Computed values

Q: What does PBEsol ΔSCF on r2SCAN+rVV10 geometries give for a surface Co atom (bonded to 9 Co, and to C of the adsorbate; 0.1 Å above the adsorbate-free surface's top heavy atom) beside intact adsorbed W(CO)6 on pristine cobalt (0001) substrate (surface concentration Γ = 1.19 nm⁻²) (remark: its lab check passed, but had no case like this; at best metastable, as a reacted form is lower; about the mean of a spin-split line)?
A: The Co 2p3/2 BE shift from the substrate signal is 0.08 eV.